First-principles data

[r2SCAN] Mn3ZnC (Pm-3m), P substituting for C, 25% P: DOS within ~0.4 eV of EF = 0.569 states/eV per atom, spin polarization around the Fermi energy = -6.11 %, cell spin magnetic moment = 35.57 μB, largest atomic spin magnetic moment = 3.191 μB
[MS0] MgLaZnIn2 (I-4m2, tetragonal) (remark: doubtful: it includes the strain energy of another functional's geometry): enthalpy of formation = -0.4 eV atom⁻¹
[r2SCAN] Sc2Ag2HfZrS8 (C2/m, monoclinic): harmonic mean of the directional hole effective masses = 0.407 m_0, energy of mixing ΔE_mix (reference states: ScAgZrS4 and ScAgHfS4, both in space group Imma) = 0.065 meV per atom
[HSE06] MoCrAs3P (Cm, monoclinic): DOS within ~0.4 eV of EF = 0.148 states/eV per atom, energy of mixing ΔE_mix (reference states: MoCrAs4 and MoCrP4, both in space group Cm) = -6.642 meV per atom